Computed values

Al2 As6 Ga3 In1 (space group C2, monoclinic), (100) face, 12.1 Å slab | HSE06 hybrid DFT | theoretical energy band gap 1.57 eV
N1 Ti1 Zr1 (space group Pmmn, orthorhombic) | HISS | theoretical energy band gap 0.00 eV
Ca2 Ir1 Mg3 (space group P6$_{3}$/mmc, hexagonal), (10-10) face, 5.1 Å slab | HSE06 hybrid DFT | theoretical energy band gap 0.00 eV
Cd5 S1 Se3 Te2 Zn1 (space group Pm, monoclinic) | M06-SX | theoretical energy band gap 1.38 eV
Ag1 Ba2 (space group P-3m1, trigonal), (10-10) face, 12.3 Å slab | HSE06 hybrid DFT | theoretical energy band gap 0.00 eV
Mo1 Ta4, (100) slab, around 11 Å thick, {210} surface in the parent cubic setting | HISS | theoretical energy band gap 0.00 eV
Br3 Pu1 (space group Cmcm, orthorhombic), free-standing 2D crystal, layer count 2 | rVV10 (remark: doubtful) | theoretical energy band gap 0.00 eV
Au1 Co1 O2 (space group R-3m, rhombohedral) | HSE06 hybrid DFT | theoretical energy band gap 1.38 eV
ZnHfN2 (space group I-42d), (110) surface, 9.9 Å film | HSE06 hybrid DFT | theoretical energy band gap 2.20 eV
Zr2ZnAl (space group Amm2), (010) surface, 10.1 Å film | r2SCAN+rVV10+SOC | theoretical energy band gap 0.00 eV
Ba1 I1 Te1 (space group Immm, orthorhombic) | PBEsol+D3(BJ) | theoretical energy band gap 0.97 eV
Ag2 Al1 Y3 (space group P-3m1, trigonal), (10-10) face, 8.7 Å slab | HSE06 hybrid DFT | theoretical energy band gap 0.00 eV